Simulation summary

| compound | symmetry | case | functional | remark | result |
|---|---|---|---|---|---|
| MoOCl⁺ + I + 2e⁻ channel in electron ionization of gaseous MoOClI | - | - | ωB97M-V//ωB97X-D3(BJ) | not checked against measurements | thermochemical threshold energy at 0 K 11.25 eV |
| gaseous SiMe2(OH) | - | name: hydroxodimethylsilicon | ωB97M-V//ωB97X-D3(BJ) | - | Si 3p share of the extra electron's orbital in the relaxed anion 53 %; Si 3s share of the extra electron's orbital in the relaxed anion 21 %; H 1s share of the extra electron's orbital in the relaxed anion 7 %; O 2p share of the extra electron's orbital in the relaxed anion 6 %; C 2p share of the extra electron's orbital in the relaxed anion 5 %; share of the extra electron's orbital in the relaxed anion that lies outside the free atoms' occupied shells 6 % |
| amorphous Al$_{2}$O$_{3}$ with 7.2 OH/nm² | - | reaction O-H* + MoCl5 → O-MoCl4* + HCl at a full inhibitor layer of phenol (bound by phenol + OH* → C6H5O* + H2O; 3.6 per nm²), at a gas pressure of 10 Pa, in a 1.11 nm² simulation cell | transition-state theory on optB88-vdW//r2SCAN+rVV10 | not checked against measurements; from a constrained structure, not a true saddle; one patch of a glass that a learned potential made; the slab has a lower form; with estimated vibrations | log10 of the net rate per site in s⁻¹, ignoring competing reactions (250 °C) -15.7; log10 of the net rate per site in s⁻¹, ignoring competing reactions (400 °C) -12.8; log10 of the net rate per site in s⁻¹, ignoring competing reactions (550 °C) -10.9 |
| dissociation of adsorbed SiClCH₃ into adsorbed SiCH₃ and Cl on Ru(0001) | - | - | harmonic transition-state theory on RPBE//rev-vdW-DF2 | - | log10 of the forward rate constant in s⁻¹ (200 °C) 11.8; log10 of the forward rate constant in s⁻¹ (300 °C) 11.9; log10 of the forward rate constant in s⁻¹ (400 °C) 12.0; log10 of the backward rate constant in s⁻¹ (300 °C, per site at unit coverages) 6.3 |
| cubic scandium oxide | - | substitutional B impurity at the Sc site, 24d Wyckoff site with 6 oxygen neighbors, average site–O distance 2.12 Å | DD-RSH-CAM | the carriers may be the host's own; a charge may not be stable | highest stable charge 4 e |
| self-trapped holes (a peroxide at charge +2) in amorphous Ga-Zn oxide (Ga:Zn = 1:5) | - | on atoms within a few Å of an O site at the top of the valence band, originally bonded to Zn at 1.89 Å, Zn at 1.90 Å, Zn at 1.92 Å, Fermi level at the conduction band minimum, against the perfect film | DD-PBE0 | a learned potential made the glass; not checked against measurements, and a related check on crystals missed; a single hole may be bound too weakly; one site in one model | formation energy (charge +1) 2.50 eV |
| gas-phase reaction SiH3(StBu) → SiH2 + tBuSH | - | - | ωB97M(2)//PBE0-D3(BJ) | not checked against measurements; the saddle lies below the separated products | activation enthalpy at 298 K (one step) 260.8 kJ/mol |
| SiC | P63mc | interstitial H at the double Shockley stacking fault (6,2) on (0001), 4H polytype, Zhdanov numbers counted towards the Si face, charge +1 | r2SCAN (VASP) | not checked against measurements; a relaxation didn't converge; uncertain by about 0.01 eV from the potential step across the fault | segregation energy (on the lowest site in or beside the fault, negative if bound, from the side of the polar fault on which the guest's energy is lower) 0.003 eV |
| gas-phase dissociation MoCl3(PMe3)2 → MoCl2(PMe3)2 + Cl | - | - | PBE0-D3(BJ)//ωB97X-D3(BJ) | not checked against measurements; a ground state's spin is unsure | bond dissociation energy at 0 K 3.65 eV |
| tetragonal germanium dioxide | - | O-site vacancy, charge +2, atom: Ge with 5 O at 1.77 to 1.87 Å, 2.1 Å from the defect | HSE06 ΔSCF on r2SCAN geometries | such values missed their lab check | core-level Ge 2p binding-energy shift (relative to the perfect crystal) 1.06 eV |
| gaseous Al(iBu)Cl2 | - | name: dichloro(isobutyl)aluminium | ωB97X-D3(BJ) | - | Al-C distance (center to ligand) 1.930 Å; Al-Cl distance (center to ligand) 2.090 Å; smallest C-Al-Cl angle 120 degrees; largest C-Al-Cl angle 123 degrees; Cl-Al-Cl angle 116 degrees |
| nickel monosilicide | No. 62 | randomly distributed substitutional B on Si sites, 6.2 defects per 100 lattice sites, i.e. 12% of the Si sublattice | r2SCAN on PBEsol geometries | a cell changed shape, which a film might not allow | density of states at the Fermi level 0.25 states/(eV atom) |
| aqueous cleavage of the Si-O bond of Si-OH at a corner of the cage Si4O6, whose other corners bear H (a cluster model of SiO2) by HF | - | 3 additional explicit water molecules, 1 M etchant, associative mechanism | ωB97M-V/C-PCM//B3LYP-D4 | this method missed its lab check | Gibbs energy of the reactant complex relative to the separated reactants (25 °C) 33.3 kJ/mol; Gibbs energy of the first transition state relative to the separated reactants (Si-F forms, 25 °C) 48.9 kJ/mol; Gibbs energy of the first intermediate relative to the separated reactants (adduct, 25 °C) 37.5 kJ/mol; Gibbs energy of the second transition state relative to the separated reactants (H transfer, 25 °C) 34.0 kJ/mol; Gibbs energy of the second intermediate relative to the separated reactants (adduct, 25 °C) 22.0 kJ/mol; Gibbs energy of the third transition state relative to the separated reactants (Si-O forms, 25 °C) 39.2 kJ/mol |
| a 2-atom Rh cluster on TiN(111), with a full layer of O in the places of the next N, and H on one O in three | - | lowest heaped or upright form | r2SCAN+rVV10 | an idealized termination | shortest Rh-Rh distance within the cluster 2.30 Å; shortest distance to a surface O atom 2.20 Å; net Bader charge on the cluster 0.16 e; net Hirshfeld spin moment on the cluster 3.8 μB; adhesion energy against the free cluster frozen in this shape (positive if bound) 1.65 eV |
| bare (111) face of platinum | - | reaction [C5H6O2]H* + MoCl5 → [C5H6O2]MoCl4* + HCl at a full inhibitor layer of acetylacetone (enol) (bound by Hacac → C5H7O2* + ½ H2; 2.4 per nm²), at a gas pressure of 10 Pa, in a 1.67 nm² simulation cell | transition-state theory on rev-vdW-DF2//r2SCAN+rVV10 | not checked against measurements; with estimated vibrations | log10 of the net rate per site in s⁻¹, ignoring competing reactions (250 °C) -2.9; log10 of the net rate per site in s⁻¹, ignoring competing reactions (400 °C) -2.5; log10 of the net rate per site in s⁻¹, ignoring competing reactions (550 °C) -2.3 |
| perovskite-type LaAlO$_{3}$ | - | (111)-oriented single-domain C2/c film, misfit strain u$_{m}$ = 0%, pseudocubic axes ordered a ≤ b ≤ c, 0 K, fixed-strain boundary conditions | r2SCAN+rVV10 with PBEsol's Born charges and ε∞ | not checked against measurements; its symmetry isn't settled | lowest principal static permittivity 25.3; middle principal static permittivity 26.0; highest principal static permittivity 27.6 |
| gas-phase reaction InMe2(NHtBu) → InMe2(NH2) + Me2C=CH2 | - | - | r2SCAN-D4//PBE0-D3(BJ) | not checked against measurements | activation enthalpy at 298 K (one step) 258.2 kJ/mol |
| reaction MoCp2Cl2* + Al(CH3)2* → MoCp2Cl* + Al(CH3)2Cl* on Mo(110) | - | - | RPBE//rev-vdW-DF2 | this method puts whole depositions too far uphill | reaction energy (each species adsorbed separately) -2.03 eV |
| Al(C$_{2}$H$_{5}$)$_{3}$Cl adsorbate on the Al/Ni-terminated NiAl(110) facet | - | - | optB88-vdW//rev-vdW-DF2 | the same calculation in rev-vdW-DF2 missed its lab check | formation energy (against Al(s), CH4(g), HCl(g) and H2(g)) 1.90 eV |
| SiO$_{2}$ on strain-relaxed Si$_{0.25}$Ge$_{0.75}$(001) | - | mean line of the regular O atoms inside the amorphous SiO2 in a stack | r2SCAN ΔSCF on HSE06 geometries | one small model of the interface; the alloy is an ordered stand-in | core-level O 1s binding energy (from the valence band maximum of Si0.25Ge0.75, calibrated to one measured line) 533.16 eV |
| 4-layer WSe$_{2}$ slab with stacking order AbA BcB CaC AbA | - | stacking order: bottom → top, anions: uppercase | r2SCAN+rVV10 | - | spacing between the facing atomic planes of layers 1 and 2 (from the bottom) 3.280 Å; spacing between the facing atomic planes of layers 2 and 3 (from the bottom) 3.275 Å; spacing between the facing atomic planes of layers 3 and 4 (from the bottom) 3.280 Å |
| amorphous SiO2 with 4.1 OH per nm² | - | Cl atom (in Cl4Si2; bonded to Si; one of 4 alike) of the adsorbed product of the step O-H* + O-Si(SiCl3)Cl2* → (O)2Si(SiCl3)Cl* + HCl (earlier: Si2Cl6 binds at O-H and loses Cl as HCl; SiCl3 = trichlorosilyl), coverage 0.69 per nm² | HSE06 ΔSCF on r2SCAN+rVV10 geometries | not checked against measurements; one small patch, and a learned potential made the glass; the surface is metastable, as it has a lower form; the product may have lower forms | core-level Cl 2p3/2 binding-energy shift (relative to Cl bonded to Si in gaseous Si2Cl6) -0.71 eV |
| metathesis reaction SiBr$_{4}$ + BH$_{3}$ → SiHBr$_{3}$ + BH$_{2}$Br in the gas phase | - | - | CCSD(T)//ωB97X-D3(BJ) | not checked against measurements | reaction enthalpy at 298 K -11.3 kJ/mol |
| a 5-layer stack of MoS2 in AbA BcB CaC AcA CaC stacking | - | sites lettered from the bottom, anions in capitals | optB86b-vdW | not checked against measurements | spacing between the facing atomic planes of layers 1 and 2 (from the bottom) 3.038 Å; spacing between the facing atomic planes of layers 2 and 3 (from the bottom) 3.037 Å; spacing between the facing atomic planes of layers 3 and 4 (from the bottom) 3.059 Å; spacing between the facing atomic planes of layers 4 and 5 (from the bottom) 3.060 Å |